Simulation summary

## 2H-NbS2 (P63/mmc), Ge substituting for S, 6.25% Ge
GFN1-xTB (tight binding) results
mean density of states in a window of roughly ±0.4 eV centred on EF: 0.834 states/eV per atom

## Ir-Rh compound Ir2Rh3 (P-1), neutral V_{Rh} center (site 3 of 3), periodic cell with 30 atoms
BEEF-vdW results
mean density of states in a window of roughly ±0.4 eV centred on EF: 1.208 states/eV per atom

## La5GeSe4 (I4/m), neutral H_{i} center, periodic cell with 30 atoms
r2SCAN results
mean density of states in a window of roughly ±0.4 eV centred on EF: 0.453 states/eV per atom

## La3In4Ge (I4/mcm), neutral In vacancy, 32-atom cell
optPBE-vdW results
mean density of states in a window of roughly ±0.4 eV centred on EF: 0.705 states/eV per atom

## Mo-Ru-Ni compound Mo3Ru2Ni (P-6m2), neutral V_{Mo} center (next to 6 Mo, 3 Ni and 3 Ru), periodic cell with 54 atoms
HSE06 results
mean density of states in a window of roughly ±0.4 eV centred on EF: 0.659 states/eV per atom

## Sr-Mg-Au-Zn compound SrMgAu2Zn (C2)
r2SCAN results
mean density of states in a window of roughly ±0.4 eV centred on EF: 0.434 states/eV per atom

## tin telluride (Sn5Te7) (P-3m1), Bi_{Sn} center (site 2 of 3), 1/15 substitution
r2SCAN+rVV10 results
mean density of states in a window of roughly ±0.4 eV centred on EF: 0.468 states/eV per atom

## strontium rhodium oxide (SrRh2O6) (P-31m), neutral Sr_{i} center, periodic cell with 27 atoms
PBEsol results
mean density of states in a window of roughly ±0.4 eV centred on EF: 0.719 states/eV per atom
degree of spin polarisation around EF: -3.35 %
net spin magnetization integrated over the cell: 2.32 μB
largest single-site spin moment (m_max): 0.253 μB

## titanium selenide (Ti3Se4) (P63/m), Re_{Ti} center, 1/12 substitution
r2SCAN results
mean density of states in a window of roughly ±0.4 eV centred on EF: 0.604 states/eV per atom

## corundum-type V2O3 (R-3c), H substituting for O, 16.7% H
rSCAN results
remark: doubtful: the average over energy may be far from the value at the Fermi level itself, and can even change the other way
mean density of states in a window of roughly ±0.4 eV centred on EF: 0.372 states/eV per atom

## Zr4Hf4CN (C2/m)
HSE06 results
mean density of states in a window of roughly ±0.4 eV centred on EF: 0.633 states/eV per atom
mixing energy relative to Hf2Zr2N and Hf2Zr2C in the P-3m1 structure: -9.140 meV/atom

## PtAl4Si (P4/mmm)
HSE06 results
mean density of states in a window of roughly ±0.4 eV centred on EF: 0.235 states/eV per atom

## TaMoS2Te2 (Pm)
rVV10 results
mean density of states in a window of roughly ±0.4 eV centred on EF: 0.608 states/eV per atom
Voigt–Reuss–Hill shear modulus: 23.10 GPa
Hill-averaged Young's modulus: 58.16 GPa
ν (Hill average): 0.259

## TiMoS2Se2 (P3m1)
rVV10 results
mean density of states in a window of roughly ±0.4 eV centred on EF: 0.324 states/eV per atom

## iron aluminum silicide (FeAl6Si2) (P-62m), Ge_{Si} center, 1/6 substitution
LDA results
mean density of states in a window of roughly ±0.4 eV centred on EF: 0.367 states/eV per atom

## MgIrRhAl (F-43m), neutral Mg vacancy, 32-atom cell
r2SCAN results
mean density of states in a window of roughly ±0.4 eV centred on EF: 0.391 states/eV per atom